Task: estimate the SOGGA result for Sc3GeTe2 (010) (C2/c) (film thickness 12.0 Å) (remark: doubtful: it includes the strain energy of another functional's geometry).
Answer: surface energy 1.46 J/m²

Task: estimate the MACE-MPA-0 (machine-learned potential) result for Ti3CN2 (110) (Cmcm) (film thickness 8.0 Å).
Answer: surface energy 2.36 J/m²

Task: estimate the r²SCAN result for theta-aluminum(III) oxide (001) (film thickness 10.9 Å).
Answer: surface energy 1.74 J/m²
Measurements on Al2O3 (phase not stated) find a mean surface energy of 0.905 J/m² (face).

Task: estimate the r²SCAN result for Ru5Ni2 (10-11) (R-3m) (film thickness 11.4 Å).
Answer: surface energy 2.65 J/m²

Task: estimate the HISS result for the (100) surface of PtCu2Al (I-4m2) (3.7 Å film) (remark: doubtful: it includes the strain energy of another functional's geometry).
Answer: surface energy 1.61 J/m²

Q: What does HISS give for BaIrRhP2 (100) (I-4m2) (film thickness 5.9 Å) (remark: doubtful: it includes the strain energy of another functional's geometry)?
A: The surface energy is 1.14 J/m².

Q: What does r²SCAN give for Sc2InN3 (010) (C2/c) (film thickness 9.6 Å)?
A: The surface energy is 2.25 J/m².

Q: What does BEEF-vdW give for Mg6PtGa2 (10-10) (P-62m) (film thickness 13.4 Å) (remark: doubtful: it includes the strain energy of another functional's geometry)?
A: The surface energy is 0.83 J/m².

Q: What does r²SCAN give for RhAl3 (0001) (P6_3/mmc) (film thickness 15.5 Å)?
A: The surface energy is 1.52 J/m².

Task: estimate the GGA-PBEsol result for the (10-11) surface of Ti7Sn4 (R-3m) (9.5 Å film).
Answer: surface energy 1.78 J/m²

Task: estimate the PET-OMat-S (machine-learned potential) result for YNiCuSi2 (100) (I-4m2) (film thickness 9.8 Å).
Answer: surface energy 1.65 J/m²

Task: estimate the HSE06 result for the (010) surface of TiMo (Pmmn) (8.9 Å film) (remark: doubtful: it includes the strain energy of another functional's geometry).
Answer: surface energy 2.49 J/m²

Q: What does PET-OMat-S (machine-learned potential) give for ScFe6Ge4 (0001) (R-3m) (film thickness 13.1 Å) (remark: not the ground state)?
A: The surface energy is 1.32 J/m².

Task: estimate the PET-OMAD-S (machine-learned potential) result for the (010) surface of Sn2Si5C (Cm) (5.8 Å film).
Answer: surface energy 1.08 J/m²

Q: What does HSEsol+SOC give for CoNi2Sn4 (001) (C2/m) (film thickness 10.0 Å) (remark: doubtful: it includes the strain energy of another functional's geometry)?
A: The surface energy is 1.01 J/m².

Task: estimate the PET-OMat-S (machine-learned potential) result for the (010) surface of Mg3LaY2Ir3 (Amm2) (6.3 Å film).
Answer: surface energy 1.16 J/m²

Task: estimate the HSE06 result for AcBr2I (110) (Cmcm) (film thickness 8.9 Å).
Answer: surface energy 0.30 J/m²

Task: estimate the HSE06 result for the (0001) surface of Fe3Ir (R-3m) (3.4 Å film) (remark: doubtful: it includes the strain energy of another functional's geometry).
Answer: surface energy 2.36 J/m²

Q: What does AM05 give for the (010) surface of TiNb2Mo3 (Amm2) (6.8 Å film) (remark: doubtful: it includes the strain energy of another functional's geometry)?
A: The surface energy is 2.83 J/m².

Task: estimate the PET-OMAD-S (machine-learned potential) result for the (001) surface of NbWB (Cmcm) (6.3 Å film).
Answer: surface energy 3.75 J/m²

Q: What does HSE06 give for Ti4Al5 (110) (I4/mmm) (film thickness 12.2 Å) (remark: doubtful: it includes the strain energy of another functional's geometry)?
A: The surface energy is 1.97 J/m².

Task: estimate the GAM result for ordered Hf1.5Ti0.5BiP (11-20) (P3m1) (film thickness 5.6 Å) (remark: doubtful: it includes the strain energy of another functional's geometry).
Answer: surface energy 1.26 J/m²

Task: estimate the WC result for In3PAs2 (100) (Imm2) (film thickness 6.4 Å) (remark: doubtful: it includes the strain energy of another functional's geometry).
Answer: surface energy 0.63 J/m²

Q: What does r²SCAN give for Sc6IrSb2 (10-10) (P-62m) (film thickness 13.2 Å)?
A: The surface energy is 1.01 J/m².